Simulation summary

At the HISS level, rhodium at the silicon position (RhSi) in zincblende Si0.5Ge0.5 (alloy with ordered site occupancy, spin-only moment 0 μ_B at charge state +1, 1 μ_B at charge state 0) (remark: the same atoms are lower as another defect; this method missed its lab check) shows an E(0/+1) - E_VBM of 0.58 eV and a donor ionization energy (0/+1) of 0.77 eV.
According to PBEsol on r²SCAN+rVV10 geometries, a free-standing (110) film of 8 cation layers cut from polar orthorhombic (Pca21) HfO2 (polar axis c, at +3% biaxial strain, bare) (remark: not checked against measurements) has a surface energy γ (mean of both faces, relative to the equally strained crystal) of 1.53 J m-2, a relative energy (unstrained monoclinic P21/c bulk taken as zero) of 598.5 meV per cation, an excess energy of the equally strained parent bulk over the zero-strain bulk monoclinic polymorph (P21/c) of 135.9 meV per cation and an absolute vacuum-level difference between the two surfaces of 0.00 eV.
At the r²SCAN ΔSCF level, C on N's site next to a vacancy of N in BN (F-43m) (charge 0, atom: N with 4 B at 1.55 to 1.58 Å, 2.6 Å from the defect) (remark: such values missed their lab check) shows a N 1s core-level binding energy shift from the defect-free crystal of -0.31 eV, an initial-state contribution to the N 1s core-level shift relative to the perfect crystal of -0.30 eV and a core-hole screening component of the nitrogen 1s XPS chemical shift vs. the defect-free crystal of -0.01 eV.
At the transition-state theory on r²SCAN+rVV10 level, the reaction AlMe2(OiPr) → C5H12AlO* + H* (by C-H scission; AlMe2(OiPr) = isopropoxodimethylaluminium) on bare Mo(110) slab (surface cell area 1.12 nm², p = 10 Pa) (remark: this method missed its lab check on sticking probabilities; a lower path may exist; other bonds change too; with estimated vibrations) shows an Arrhenius activation energy E_a with the adsorbed state as initial state, T = 250 °C of 0.23 eV, a log10 of the prefactor of the reaction from the adsorbed state in s⁻¹ at 250 °C of 12.7, a base-10 logarithm of the unimolecular rate constant from the adsorbed state in s⁻¹ at 250 °C of 10.5, a lg(k_rev/s⁻¹), T = 250 °C of 0.7 and a log10 of the reaction probability at 250 °C of 0.0.
At the RPBE//r²SCAN+rVV10 level, the etch step HCl(g) → Cl (on 1 Ru) + H (on 1 O) (HCl splitting its H-Cl bond, starting over Ru and O) on bare RuO2(110) (1.18 nm² cell) (remark: not checked against measurements; its electronic state is in doubt; r2SCAN+rVV10's magnetism here may be an artefact) shows a ΔE_rxn (separated reactants → product) of -1.36 eV.
According to r²SCAN, Sc-substituted wurtzite GaN (16.7% cation-site substitution) (σ = 0, single SQS configuration, Ga40Sc8N48) (remark: not checked against measurements) has a static k value perpendicular to the c-axis at fixed strain of 10.19 and a low-frequency dielectric constant for E ∥ c, clamped cell of 11.78.
According to r²SCAN-D4//ωB97X-D3(BJ), the gas-phase dissociative ionization e⁻ + TiCpH3 → TiH3⁺ (rearranged) + Cp + 2 e⁻ (remark: not checked against measurements) has a thermodynamic energy threshold E_thr at 0 K of 11.18 eV.
According to r²SCAN, iridium at the silicon position (IrSi) in α-silicon nitride (Wyckoff 6c, CN = 4 (N), d_avg = 1.74 Å) has a r_min(Ir–N), charge state q = +2 of 1.85 Å, an Ir dopant offset from the lattice site at q = +2 of 0.29 Å, a r_min(Ir–N), charge state q = +1 of 1.85 Å, an Ir dopant offset from the lattice site at q = +1 of 0.32 Å, a r_min(Ir–N), charge state q = 0 of 1.89 Å and an Ir dopant offset from the lattice site at q = 0 of 0.35 Å.
At the r²SCAN level, gallium nitride (P63mc) (WZ, uniaxial strain ⊥ (10-10), laterally clamped) (remark: not checked against measurements) shows an ideal strength under uniaxial strain (first maximum of the true stress) of 37.3 GPa, an engineering tensile strain at peak stress of 16.2 % and a ratio of theoretical strength to longitudinal modulus of 0.103.
According to harmonic transition-state theory on optB88-vdW//rev-vdW-DF2, CH2C* → CHC* + H* on the Si-terminated (10-11) surface of hexagonal MoSi2 (remark: the same calculation in rev-vdW-DF2 missed its lab check on barriers) has a log10 k_fwd (s⁻¹) at 200 °C of -1.0, a log10 k_fwd (s⁻¹) at 300 °C of 1.4, a log10 k_fwd (s⁻¹) at 400 °C of 3.2 and a log10 of the reverse rate constant in s⁻¹ at 300 °C, per site at unit coverages of 0.4.
At the GGA-PBEsol level, the band of the bend of OH bonded to two Ga (the highest in wavenumber of 6 such; 2 modes per cell) on hydroxylated β-Ga2O3(010), with 5.8 terminal OH and 5.8 bridging OH per nm² (1.4 nm² cell) (remark: not checked against measurements; rough, from few k-points) shows an infrared band strength per cell, summed over the two in-plane axes of 680 km/mol.
At the transition-state theory on optB88-vdW//r²SCAN+rVV10 level, the reaction C3H8ClSi* + H2O → SiMe3Cl + OH* at a full inhibitor layer of chlorotrimethylsilane (bound by SiMe3Cl → SiC3H8Cl* + ½ H2; 1.9 per nm²) on bare Ru(0001) (1.57 nm² cell, gas at 10 Pa) (remark: r2SCAN+rVV10 missed its lab check on layers' densities and losses; a barrierless path may exist; some of the layer's molecules broke further as it was packed; the reference surface relaxed to a lower form; the surface rearranged as it relaxed) shows a lg(k_rev/s⁻¹), T = 250 °C of 2.3 and a log10 of the reaction probability at 250 °C of -10.1.
At the r²SCAN level, lanthanum on the tungsten sublattice at the γ_us configuration for (110) slip by 1/2[1-11] in tungsten (Im-3m) shows a Bader charge on La at the site closest to the fault plane of 0.60 e, a d_min(La–X) at the site nearest the fault plane, X = any neighboring atom of 2.791 Å, a QTAIM charge of La at a site remote from the fault of 0.42 e, a d_NN(La) far from the fault of 2.788 Å and a relaxation volume at a bulk-like site far from the fault plane of 7.8 Å3.
According to r²SCAN+rVV10, the reaction Si-O + H2O → Si-OH + H-O of one molecule with one Si-O bond in vitreous Na2Si2O5 (at one 1.56 Å bond picked as typical, with the attacked Si bonded to 4 O, and the leaving O to 1 Si and 3 Na at angles of 112°, 113° and 144° to the bond, with the molecule beside it, before it reacts) (remark: a learned potential made the glass; other bonds change too) has a Bader charge on Si at the site of attack of 3.21 e, a net atomic charge of the leaving O from Bader analysis of -1.60 e, an atoms-in-molecules (AIM) net charge of the molecule's oxygen of -1.37 e and a transferred-H Bader charge of 0.64 e.
According to r²SCAN+rVV10, a surface Cu atom (bonded to H and 9 Cu, and to Si of the adsorbate; 0.1 Å above the adsorbate-free surface's top heavy atom; one of 2 alike) beside reacted Si2H6 (split into 2 × SiH3 (on Cu)) on Cu(111) (clean surface) (adsorbed at an areal density of 1.14/nm²) (remark: other products may be lower) has a d(Cu–H) of 1.77 Å, a minimum Cu–Cu bond length of 2.48 Å, a longest Cu-Cu bond distance of 2.59 Å and a Cu–Si bond length to the adsorbate of 2.39 Å.
At the HSE level, Zn on Ga's site in InGaZnO4 (P2/m) (with its cations ordered, in its lowest form at each charge) (remark: not checked against measurements) shows a lowest principal value of the force dipole tensor at defect charge q = -1, Fermi level at the top of the valence band (positive when it dilates the crystal) of 0.0 eV, an elastic dipole tensor, middle principal component, q = -1, E_F at VBM, positive if the defect expands the lattice of 3.1 eV and a largest principal value of the elastic dipole tensor in charge state -1 with the Fermi level at the VBM (positive for lattice expansion) of 5.7 eV.